DFT results

## W2Ta3CN4 [P3m1]
r²SCAN results
density of states within about 0.2 eV of the Fermi level: 0.219 states/eV per atom
shear modulus (Hill average): 240.7 GPa
Young's modulus (Hill average): 593.9 GPa
elastic constant C11: 681.9 GPa
elastic constant C12: 205.0 GPa
elastic constant C13: 189.5 GPa

## ZnRuY2C [P4/mmm], +2% (100) biaxial strain, out-of-plane dimension fixed
PET-OMat-S (machine-learned potential) results
energy relative to the unstrained cell: 14.67 meV/atom
mean in-plane stress, positive in tension: 5.854 GPa

## CdZnK6H10 [I-42m], +2% equibiaxial strain in (001)
vdW-DF-C09 results
calculated band gap: 3.59 eV

## Pt5ZnP [P4/mmm]
OFR2 results
density of states within about 0.2 eV of the Fermi level: 0.440 states/eV per atom

## Rh2NpGe2 [I4/mmm], +3% [001] uniaxial strain
BEEF-vdW results
remark: doubtful: the cell isn't fully relaxed
calculated band gap: 0.00 eV

## C4H9PO4S [Pc], +3% [001] uniaxial strain, lateral dimensions fixed
r2SCAN+D3(BJ) results
mean distance to the nearest neighbour: 1.246 Å
shortest distance from S to its first shell of neighbours: 1.799 Å
longest distance from S to its first shell of neighbours: 1.804 Å

## AlZr3Se [Cmcm], lattice parameters set to Zr3AlS values
PET-OMAD-S (machine-learned potential) results
remark: doubtful: it relaxed to a cell whose proportions differ from the given one's by over 8%
shear modulus (Hill average): 25.60 GPa
Young's modulus (Hill average): 71.98 GPa
Poisson's ratio (Hill average): 0.406
longitudinal speed of sound in a polycrystal: 5.006 km/s
transverse speed of sound in a polycrystal: 1.994 km/s
elastic Debye temperature: 249.6 K

## Co6BSiGe [P-6], FM ordering
r²SCAN results
remark: doubtful
energy of formation: -0.14 eV/atom